First-principles data

compound	space group	functional	ΔH_f [eV per atom]
FrKAg2Te2	P-3m1	r2SCAN	-0.8
Ti2PtAl5	Cmmm	PBEsol	-0.6